Computed values

Crystal & Symmetry & Theory & Mean distance from the B site to its 4 nearest neighbours [Å] \\
\hline
InGaB$_4$N$_6$ & Cm & r2SCAN & 1.744 \\